NbNi2 (#191) | HSE06 | compression modulus: 210 GPa
Pd2Ga2Al (#164) | PET-OMat-S (machine-learned potential) | c44: 31.24 GPa | νH: 0.343 | speed of sound (longitudinal, polycrystalline): 4.582 km s⁻¹ | shear sound speed (polycrystalline): 2.240 km s⁻¹ | Debye temperature (elastic): 293.2 K
HgZn4S5 (I-4), +0.8% biaxial strain in the (001) plane | Stillinger-Weber (force field) | volume: 20.9 A^3/atom
NiSi2 (Fm-3m) | vdW-DF2 (remark: without LO-TO splitting) | maximum zone-center phonon frequency (no LO-TO splitting): 262 1/cm
Pb2Sn2SeTe3 (R3m) | PBEsol0 (remark: without LO-TO splitting) | maximum zone-center phonon frequency (no LO-TO splitting): 147 1/cm
TiSn2Se6 (C2/m) | r2SCAN+D3(BJ) | minimum optical phonon frequency ω_min at the Γ point (imaginary modes negative): -108.6 1/cm
TaZrCrMo3 (#160) | PBEsol | volume: 16.4 A^3/atom
LiCdSb (P63mc) | PET-OMat-S (machine-learned potential) | volume: 25.2 A^3/atom